First-principles data

We ran r2SCAN+SOC on Ga4As3Sb (space group P-4m2) and found that its volume is 24.2 Å³/atom.